First-principles data

Crystal & Space group & Case & Theory & Remark & Result \\
\hline
GaN & P63mc & Cd on Ga's site at the perfect basal screw dislocation, Burgers vector 1/3⟨11-20⟩, line along ⟨11-20⟩, core structure: shuffle set, in the middle of a six-membered ring, one defect per 12.7 Å of line & r2SCAN meta-GGA & this method missed its lab check in Si & defect–dislocation binding energy for q = -1, positive for attraction 1.14 eV; defect–dislocation binding energy for q = 0, positive for attraction 1.55 eV \\
diffusion of the pair of substitutional Cu and a vacancy on Si sites along the Σ11 (113)[1-10] symmetric tilt grain boundary in fluorite CoSi2 & - & - & DFT (PBEsol) & not checked against measurements & ΔE_seg (reference: same defect in bulk CoSi2, negative = segregation favored) -3.01 eV \\
IrCl3 adsorbed on Ir(111) with a precoverage of 7.8 NH nm⁻² & - & simulation cell of 1.03 nm² in the surface plane & r2SCAN+rVV10//rev-vdW-DF2 & the same calculation in rev-vdW-DF2 missed its lab check on clean surfaces; the layer rearranges into a higher form than its reference, and a lower one may exist; an adsorbed state may be short-lived; the layer has a lower arrangement that the search missed & E_ad (negative = bound) -4.50 eV \\
Si at the coincidence interface of Ir(111) with N-terminated WC-type TaN(0001) & - & substituting on the most open Ir site, one solute atom per 1.02 nm², matched at 16:13 surface cells, rotated by 13.9°, TaN strained by 2.7% and 2.7% & r2SCAN meta-GGA & not checked against measurements; an idealized interface, with no sites tried inside the TaN & solute binding energy relative to a substitutional site in bulk Ir, negative if bound -1.26 eV \\
amorphous Ga-Zn oxide (Ga:Zn = 5:1) & - & O atom (bonded to 2 Ga and 1 Zn; 3.04 Å from the defect) at an O vacancy with one H 2.1 Å away (charge -1; as H on metal; the missing O was bonded to 3 Ga; the metals nearest to the vacant site are Ga at 1.5 Å, Ga at 1.7 Å, Ga at 2.5 Å, Ga at 3.5 Å and Zn at 3.5 Å) & r2SCAN meta-GGA & such values missed their lab check; a learned potential made the glass; metals trap two of the electrons & ¹⁷O NMR quadrupolar coupling parameter C_Q 4.62 MHz; EFG asymmetry parameter η 0.42 \\
interfacial N dangling bond backed by three Ga, with H added, in Si3N4 on the polar faces of GaN & - & 1.1 Å deep in GaN, interface 2, N-face (000-1) GaN/Si3N4 & r2SCAN meta-GGA & one site in one model; a lower structure may be missing; not checked against measurements & defect passivation energy with a reservoir of H2 molecules and a mid-gap Fermi level in GaN (negative for an exothermic reaction) -2.21 eV \\
gas-phase insertion Pt(CH3)3Cp + SiHCl → Pt(SiHClCH3)(CH3)2Cp & - & - & r2SCAN-D4//ωB97X-D3(BJ) & the same calculation in ωB97M-V missed its lab check on transition metals' reaction enthalpies & enthalpy of reaction at 298 K -347.6 kJ mol⁻¹ \\
4H-silicon carbide & P63mc, hexagonal & complex of a vanadium-on-Si substitution and H at an interstitial site, 4H polytype, charge -2, spin 1, on the quasi-cubic site of Si, about Cs symmetry, nucleus: H with 1 V at 1.70 Å and 3 Si at 1.86 to 1.87 Å, part of the defect, 1.7 Å from the atom with the most spin & DD-PBE0 on HSE06 geometries & - & ¹H isotropic hyperfine coupling constant -18.4 MHz; electron–nuclear dipolar coupling A_dip of ¹H (A∥ = A_iso + 2A_dip) 13.6 MHz; net unpaired spin inside the atomic Voronoi polyhedron 0.060 electrons \\
reaction CHCHCHCHC* → CHCHC* + C2H2* on Si/Ti-terminated C54-TiSi2(131) (axes a < b < c) & - & - & harmonic transition-state theory on rev-vdW-DF2 & this method missed its lab check on barriers; the barrier may be too low, as DFT didn't follow the whole path & log10 k_fwd (s⁻¹) at 200 °C 0.8; log10 k_fwd (s⁻¹) at 300 °C 3.0; log10 k_fwd (s⁻¹) at 400 °C 4.5; lg(k_rev/s⁻¹) at 300 °C, site-normalised, unit coverages 1.8 \\
single N atom on free-standing 1H-MoS2 (monolayer), two S vacancies, one per face, at the shortest possible distance & - & as landed & RPBE-D3(0) on r2SCAN+rVV10 geometries & - & net spin moment 1 μ_B \\
polar Pca2₁ HfO2 with cation-site fractions of 6.25% Ca and 12.5% Nb & - & fully relaxed, single Hf26Nb4Ca2O64 SQS & r2SCAN+rVV10 & - & average transverse effective charge Z*_T of Nb 6.14 e; average transverse effective charge Z*_T of Hf 5.26 e; average transverse effective charge Z*_T of Ca 2.57 e; average transverse effective charge Z*_T of O -2.60 e \\
cubic germanium & Fd-3m, cubic & S on Ge's site at the 30° Shockley partial, Burgers vector 1/6⟨112⟩, line along ⟨110⟩, glide plane (111), core structure: glide set, with its core atoms paired along the line, one defect per 16.1 Å of line & r2SCAN meta-GGA & - & shortest interatomic distance to S at the core in charge state 0 2.32 angstrom; Löwdin atomic charge of S at the dislocation core (defect charge state 0) -0.17 e; separation between the most favourable binding site and the centre of the dislocation core in charge state 0 1.0 angstrom; percentage excess in Voronoi volume, in the pristine core, at its preferred site in charge state 0 1.7 % \\
Sc-Mo co-doped m-HfO2 (P21/c), 6.25 cat% Sc and 3.12 cat% Mo & - & fully relaxed, single Hf29Sc2MoO64 SQS & DFT-LDA & not checked against measurements & energy above the polar orthorhombic phase (Pca2_1) -48.8 meV per formula unit \\
rutile germania & P42/mnm, tetragonal & complex of an As-on-Ge substitution and H at an interstitial site (As_Ge–H_i), charge +1, spin 1/2, about C1 symmetry, nucleus: As with 6 O at 1.80 to 2.21 Å, part of the defect and with the most spin & PBEsol on HSE06 geometries & this charge is never the stable one & ⁷⁵As nuclear quadrupole coupling constant -38.0 MHz; net unpaired spin inside the atomic Voronoi polyhedron 0.272 electrons \\
reaction AlH3(N(CH3)3)* → AlH3* + N(CH3)3* on Al-terminated γ-TiAl(110) precovered with 6.6 I per nm² & - & simulation cell of 1.37 nm² in the surface plane & optB88-vdW//rev-vdW-DF2 & the same calculation in rev-vdW-DF2 missed its lab check on clean surfaces' barriers; the layer rearranges into a higher form than its reference, and a lower one may exist; it may split as it lands; the surface itself rearranges; may include a further rebuilding of the surface; no saddle, and the path may rise further & activation energy along the proposed path, from the adsorbed reactant 1.02 eV \\
orthorhombic disilicon dinitride oxide & Cmc21, orthorhombic & complex of an Al-on-Si substitution and an Al-on-Si substitution (AlSi–AlSi), charge 0, spin 1, about C1 symmetry, nucleus: O with 2 Si at 1.61 to 1.64 Å, 4.54 Å from the atom with the most spin & HSE06 hybrid DFT & - & ¹⁷O isotropic hyperfine coupling constant -4.98 MHz; anisotropic ¹⁷O hyperfine coupling constant b (A∥ = a + 2b) -2.25 MHz; ¹⁷O quadrupolar coupling constant C_Q -5.17 MHz; EFG asymmetry parameter η 0.22; net unpaired spin inside the atomic Voronoi polyhedron 0.023 electrons; local s-channel spin population (PAW-sphere projection) 0.001 electrons \\
wurtzite AlN with 16.7% Zn and 16.7% Hf on the cation sublattice & - & (0001) film, 0% biaxial strain, Al32Zn8Hf8N48 SQS cell, homogeneous polarization switching via the h-BN-like structure & DFT (PBEsol) & the same calculation in r2SCAN+rVV10 missed its lab check; real films switch at far lower fields & intrinsic coercive field from the maximum slope of the switching path, forward 24.9 MV/cm; intrinsic E_c from the steepest slope of the path (backward) 24.8 MV/cm \\
cubic silicon & Fd-3m, cubic & Ir on Si's site at the perfect 60° dislocation, Burgers vector 1/2⟨110⟩, line along ⟨110⟩, glide plane (111), core structure: glide set, with a 5/7 ring and its core atoms paired along the line, one defect per 15.4 Å of line & r2SCAN meta-GGA & - & shortest interatomic distance to Ir at the core in charge state -1 2.29 angstrom; Löwdin atomic charge of Ir at the dislocation core (defect charge state -1) 0.17 e; separation between the most favourable binding site and the centre of the dislocation core in charge state -1 3.6 angstrom; percentage excess in Voronoi volume, in the pristine core, at its preferred site in charge state -1 -5.9 % \\
otherwise bare ZrN(100) slab with adsorbed GaMe3 & - & molecularly adsorbed at 0.73 per nm² & r2SCAN+rVV10 & - & Bader net charge on the adsorbed molecule or its fragments -0.23 e; adsorption-induced work function change 0.08 eV \\
bulk AlSb (F-43m) in which C substitutes for 6.25% of the Al (N_C = 1.1×10²¹ cm⁻³) & - & periodically repeated neutral impurity, at the pure host's r2SCAN+rVV10 lattice constants, SOC not included & LAK on r2SCAN geometries & not checked against measurements & calculated average minority-spin in-gap impurity band energy relative to the VBM 1.00 eV; calculated lowest energy of the in-gap impurity band in the minority-spin channel with respect to the valence band edge 0.59 eV; calculated height of the minority-spin in-gap dopant band top above the VB edge 1.12 eV; occupancy of the minority-spin in-gap impurity band 6 %; fraction of the minority-spin in-gap impurity band localized on C 16 %; weight on the first coordination shell of C of the minority-spin impurity band (IB) within the bandgap 49 % \\
β-gallium(III) oxide & - & vanadium-on-Ga substitution, charge +1, spin 1/2, on the Ga site with 6 O at a mean 2.00 Å, about Cs symmetry, nucleus: Ga with 4 O at 1.83 to 1.88 Å, 3.47 Å from the atom with the most spin, mean of 2 alike & DD-PBE0 on HSE06 geometries & the isotropic part lacks core polarization & isotropic hyperfine parameter a(⁶⁹Ga) 4.57 MHz; dipolar hyperfine coupling T(⁶⁹Ga) (A∥ = A_iso + 2T) 0.62 MHz \\
Al3Hf & I4/mmm & free-standing 0.81 nm diameter [100] nanowire, D022 structure, 12 atoms per repeat, as Al9Hf3, 300 K, current along the wire & r2SCAN meta-GGA & not checked against measurements; magnetic here, unlike the bulk, perhaps spuriously; functionals differ widely on its moments; another spin state competes & conductance in the ballistic limit (Fermi energy shifted by -0.2 eV) 3.82 G₀; conductance in the ballistic limit (Fermi energy shifted by -0.1 eV) 4.34 G₀; conductance in the ballistic limit (Fermi energy shifted by +0.1 eV) 3.30 G₀; conductance in the ballistic limit (Fermi energy shifted by +0.2 eV) 3.18 G₀ \\
amorphous In-Ga-Zn oxide (In:Ga:Zn = 1:3:6) & - & O atom (bonded to 1 Ga and 2 Zn; to 1 In, 1 Ga and 2 Zn without the defect; 1.82 Å from the defect) at interstitial H (charge -1; as a hydroxyl; nearest metals Zn at 2.6 Å, Zn at 2.6 Å, Zn at 2.6 Å, Ga at 2.7 Å and Zn at 2.7 Å) & r2SCAN meta-GGA & not checked against measurements; a learned potential made the glass; metals trap two of the electrons, and in HSE06 such forms are almost never as stable as charge +1; includes a lasting rearrangement of the glass; without the cell's charged background, about 0.2 eV higher per unit of positive charge; with the core hole its sign may differ & ΔE_B(O 1s, initial state) with respect to the pristine-film O average -0.09 eV; initial-state contribution to the O 1s binding energy shift, referenced to the same atom with no defect present 0.06 eV \\
hexagonal tungsten carbide & P-6m2, hexagonal & WC-type, uniaxial strain perpendicular to (0001), lateral lattice parameters fixed & r2SCAN meta-GGA & past the first instability in r2SCAN & in-plane normal stress σ_[2-1-10] at σ_max (+ for tension) 21.8 GPa; in-plane normal stress perpendicular to [2-1-10] at maximum stress (tension positive) 21.8 GPa; min. W-C distance at max. stress (neighbors defined at zero strain) 2.46 angstrom; maximum W–C bond length at peak stress (bonds as defined in the unstrained crystal) 2.46 angstrom \\
wurtzite ZnO with Na on 8.33% of the cation sites and B on 8.33% of the cation sites & - & stress-free, one quasi-random Zn40Na4B4O48 cell & DFT-LDA & not checked against measurements & cell parameter a 3.193 angstrom; unit-cell parameter c 5.077 angstrom \\
Rh(CH2CHCH2)(CO)2 adsorbed on the Si-terminated (011) surface of MnP-type RhSi (axes b < a < c) with 12.6 H per nm² adsorbed beforehand & - & simulation cell of 1.58 nm² in the surface plane & rev-vdW-DF2 & the layer rearranges into a higher form than its reference, and a lower one may exist & internal C-O bond length of the adsorbate 1.18 angstrom \\
aqueous conversion of [Ru(C2H5O7P2)(OH)(H2O)2] (octahedral, triplet, ligand bound by 1 alcohol O and 2 phosphoryl O, protonated at phosphoryl O ×2) to [Ru(C2H6O7P2)(OH)2(H2O)2] (octahedral, triplet, ligand bound by 2 phosphoryl O, protonated at alcohol O and phosphoryl O ×2) & - & balanced by liquid water; ligand, in any protonation state: 1-hydroxyethane-1,1-diphosphonate & LC-ωPBE-D3(BJ)/SMD//B3LYP-D4 with no outer waters & not checked against measurements & standard ΔG at 25 °C 11.6 kJ mol⁻¹ \\
amorphous In-Ga-O with In:Ga = 1:2 & - & O atom (bonded to 2 In and 2 Ga at 1.89 to 2.43 Å), quenched structure 3, no defects & r2SCAN with semicore states & such values missed their lab check; a learned potential made the glass; the sign means little, as η is near 1 & ¹⁷O NMR quadrupolar coupling parameter C_Q 2.17 MHz \\
alpha-tin monoxide & P4/nmm, tetragonal & H at an interstitial site (H_i), charge +1, C1 but nearly Cs symmetry, local vibrational mode: the 3rd highest of 3, a bend or wag of H across its bond to O & r2SCAN meta-GGA & the structure may be metastable in r2SCAN & ω_harm 802 1/cm; harmonic vibrational frequency of the deuterated defect (H → D) 592 1/cm; harmonic vibrational frequency with ¹⁸O substituted for ¹⁶O at an O site 0.99 Å from the defect H atom 800 1/cm \\
hydroxylated monoclinic ZrO2(-111), with 4.5 bridging OH per nm² & - & S atom (bonded to H and C, and to Zr of the surface; donating an H bond to O) of intact adsorbed HexSH, coverage 0.75 per nm² & r2SCAN on r2SCAN+rVV10 geometries & at best metastable, as a reacted form is lower & Bader charge on S in the ground state -0.11 e; final-state Bader charge of S, including the core-hole charge -0.10 e; core-hole-induced increase in the adsorbate's Bader electron count (overestimates CT) 0.16 \\
aluminum nitride & - & complex of a Zn-on-Al substitution and a missing Al atom (ZnAl–VAl), charge 0, spin 1, about Cs symmetry, nucleus: N with 2 Al at 1.85 Å and 1 Zn at 1.98 Å, 3.51 Å from the atom with the most spin & PBEsol on HSE06 geometries & the ground state is unsure; may be spin-contaminated & isotropic hyperfine parameter A_iso of ¹⁴N -4.42 MHz; ¹⁴N anisotropic hyperfine constant b (A∥ = a + 2b) -11.1 MHz; ¹⁴N nuclear quadrupole coupling constant 5.87 MHz; net unpaired spin inside the atomic Voronoi polyhedron -0.471 electrons \\
h-BN & P63/mmc & Be on B's site next to Be on B's site, at the measured lattice, charge -1, spin 1/2, about C2 symmetry, nucleus: N with 3 B at 1.43 to 1.47 Å, 2.44 Å from the atom with the most spin, mean of 2 alike & PBEsol on HSE06 geometries & - & isotropic hyperfine parameter A_iso of ¹⁴N 2.24 MHz; ¹⁴N anisotropic hyperfine constant b (A∥ = a + 2b) 1.87 MHz; net unpaired spin inside the atomic Voronoi polyhedron 0.033 electrons \\